Simulation summary

According to LDA, CuPt-ordered GaAs0.5Sb0.5 has a V/N of 25.0 Å3/atom.